Calculated properties

Calculations on Nb1 Ni2 Zr3 in Fd3̄m with r2SCAN meta-GGA yield a ΔHf of -0.20 eV per atom.